| Compound | Symmetry | Method | Result |
|---|---|---|---|
| Pd3GaSb | P21/m | r²SCAN | interband part of Im ε(ω) at a photon energy of 0.5 eV 65; interband part of Im ε(ω) at a photon energy of 0.75 eV 47; interband part of Im ε(ω) at a photon energy of 1 eV 37; interband part of Im ε(ω) at a photon energy of 1.25 eV 30; interband part of Im ε(ω) at a photon energy of 1.5 eV 26; interband part of Im ε(ω) at a photon energy of 2 eV 17 |
| Cu6Zn2Ga | C2/m, No. 12 | r²SCAN | interband part of Im ε(ω) at a photon energy of 3 eV 9.7; interband part of Im ε(ω) at a photon energy of 5 eV 6.5 |
| SrCaSn2P2 | P4mm, No. 99 | r²SCAN+rVV10 | interband part of Im ε(ω) at a photon energy of 3 eV 7.8; interband part of Im ε(ω) at a photon energy of 5 eV 9.8 |
| La2Rh4AuSb3 | P-4m2 | r²SCAN | interband part of Im ε(ω) at a photon energy of 3 eV 11; interband part of Im ε(ω) at a photon energy of 5 eV 8.0 |
| NbVAl2 | I4/mmm, No. 139 | r²SCAN | interband part of Im ε(ω) at a photon energy of 3 eV 15; interband part of Im ε(ω) at a photon energy of 5 eV 7.8 |
| Zr9Mo4Ni | P63/mmc | r²SCAN | interband part of Im ε(ω) at a photon energy of 0.5 eV 107; interband part of Im ε(ω) at a photon energy of 0.75 eV 76; interband part of Im ε(ω) at a photon energy of 1 eV 52; interband part of Im ε(ω) at a photon energy of 1.25 eV 44; interband part of Im ε(ω) at a photon energy of 1.5 eV 39; interband part of Im ε(ω) at a photon energy of 2 eV 27 |
| WCoRu2 | P4/mmm | r²SCAN | interband part of Im ε(ω) at a photon energy of 3 eV 31; interband part of Im ε(ω) at a photon energy of 5 eV 11 |
| Sr2RhCu2 | Immm, No. 71 | r²SCAN | interband part of Im ε(ω) at a photon energy of 0.5 eV 23; interband part of Im ε(ω) at a photon energy of 0.75 eV 26; interband part of Im ε(ω) at a photon energy of 1 eV 20; interband part of Im ε(ω) at a photon energy of 1.25 eV 20; interband part of Im ε(ω) at a photon energy of 1.5 eV 19; interband part of Im ε(ω) at a photon energy of 2 eV 13 |
| DyRh2Ge2 | I4/mmm, No. 139 | r²SCAN | interband part of Im ε(ω) at a photon energy of 0.5 eV 48; interband part of Im ε(ω) at a photon energy of 0.75 eV 38; interband part of Im ε(ω) at a photon energy of 1 eV 31; interband part of Im ε(ω) at a photon energy of 1.25 eV 23; interband part of Im ε(ω) at a photon energy of 1.5 eV 20; interband part of Im ε(ω) at a photon energy of 2 eV 16 |
| LaMg3Pd2 | P6/mmm, No. 191 | r²SCAN | interband part of Im ε(ω) at a photon energy of 0.5 eV 91; interband part of Im ε(ω) at a photon energy of 0.75 eV 51; interband part of Im ε(ω) at a photon energy of 1 eV 35; interband part of Im ε(ω) at a photon energy of 1.25 eV 28; interband part of Im ε(ω) at a photon energy of 1.5 eV 18; interband part of Im ε(ω) at a photon energy of 2 eV 8.6 |
| Sn5SbTe4 | I4/m | r²SCAN+rVV10 | interband part of Im ε(ω) at a photon energy of 3 eV 12; interband part of Im ε(ω) at a photon energy of 5 eV 2.2 |
| La3Au2In | P4/mmm, No. 123 | r²SCAN | interband part of Im ε(ω) at a photon energy of 3 eV 7.1; interband part of Im ε(ω) at a photon energy of 5 eV 7.8 |
| BaRuAl4 | Pmma | r²SCAN | interband part of Im ε(ω) at a photon energy of 3 eV 14; interband part of Im ε(ω) at a photon energy of 5 eV 8.1 |
| NbAu4Zn3 | P4/mmm | r²SCAN | interband part of Im ε(ω) at a photon energy of 0.5 eV 102; interband part of Im ε(ω) at a photon energy of 0.75 eV 57; interband part of Im ε(ω) at a photon energy of 1 eV 39; interband part of Im ε(ω) at a photon energy of 1.25 eV 20; interband part of Im ε(ω) at a photon energy of 1.5 eV 13; interband part of Im ε(ω) at a photon energy of 2 eV 13 |
| CePdP | P63/mmc | r²SCAN | interband part of Im ε(ω) at a photon energy of 0.5 eV 11; interband part of Im ε(ω) at a photon energy of 0.75 eV 3.7; interband part of Im ε(ω) at a photon energy of 1 eV 3.8; interband part of Im ε(ω) at a photon energy of 1.25 eV 4.4; interband part of Im ε(ω) at a photon energy of 1.5 eV 19; interband part of Im ε(ω) at a photon energy of 2 eV 20 |
| Sc2Ir5GaSi2 | P4/mbm, No. 127 | r²SCAN | interband part of Im ε(ω) at a photon energy of 3 eV 15; interband part of Im ε(ω) at a photon energy of 5 eV 12 |
| Ta3RhIr2 | P4/mmm, No. 123 | r²SCAN | interband part of Im ε(ω) at a photon energy of 3 eV 24; interband part of Im ε(ω) at a photon energy of 5 eV 14 |
| BaFeZnGa2 | P4/mmm | r²SCAN | interband part of Im ε(ω) at a photon energy of 0.5 eV 25; interband part of Im ε(ω) at a photon energy of 0.75 eV 24; interband part of Im ε(ω) at a photon energy of 1 eV 15; interband part of Im ε(ω) at a photon energy of 1.25 eV 17; interband part of Im ε(ω) at a photon energy of 1.5 eV 17; interband part of Im ε(ω) at a photon energy of 2 eV 22 |
| InGa6Sn2 | C2/m | r²SCAN | interband part of Im ε(ω) at a photon energy of 3 eV 11; interband part of Im ε(ω) at a photon energy of 5 eV 2.8 |
| YCu4Si2 | Cmmm, No. 65 | r²SCAN | interband part of Im ε(ω) at a photon energy of 0.5 eV 58; interband part of Im ε(ω) at a photon energy of 0.75 eV 25; interband part of Im ε(ω) at a photon energy of 1 eV 24; interband part of Im ε(ω) at a photon energy of 1.25 eV 18; interband part of Im ε(ω) at a photon energy of 1.5 eV 12; interband part of Im ε(ω) at a photon energy of 2 eV 11 |
| Ba2Pt4ZnSn3 | P-4m2, No. 115 | r²SCAN | interband part of Im ε(ω) at a photon energy of 3 eV 7.4; interband part of Im ε(ω) at a photon energy of 5 eV 6.0 |
| CaNb2Ga4 | I4/mmm, No. 139 | r²SCAN | interband part of Im ε(ω) at a photon energy of 0.5 eV 46; interband part of Im ε(ω) at a photon energy of 0.75 eV 40; interband part of Im ε(ω) at a photon energy of 1 eV 28; interband part of Im ε(ω) at a photon energy of 1.25 eV 24; interband part of Im ε(ω) at a photon energy of 1.5 eV 17; interband part of Im ε(ω) at a photon energy of 2 eV 16 |
| Sr2ZnGe2Si | P63/mmc, No. 194 | r²SCAN | interband part of Im ε(ω) at a photon energy of 3 eV 18; interband part of Im ε(ω) at a photon energy of 5 eV 6.0 |
| SrCaCu2Ga2 | P-3m1, No. 164 | r²SCAN | interband part of Im ε(ω) at a photon energy of 0.5 eV 49; interband part of Im ε(ω) at a photon energy of 0.75 eV 34; interband part of Im ε(ω) at a photon energy of 1 eV 21; interband part of Im ε(ω) at a photon energy of 1.25 eV 23; interband part of Im ε(ω) at a photon energy of 1.5 eV 19; interband part of Im ε(ω) at a photon energy of 2 eV 6.9 |